DFT results

| crystal | case | functional | remark | quadrupole coupling C_Q of ¹⁷O [MHz] | field-gradient asymmetry η |
|---|---|---|---|---|---|
| InGaZnO$_4$ with an amorphous structure | O atom (bonded to 2 In and 2 Zn at 1.97 to 2.17 Å), quenched, defect-free, sample ID 4 | r2SCAN | such values missed their lab check; a learned potential made the glass | 3.34 | 0.87 |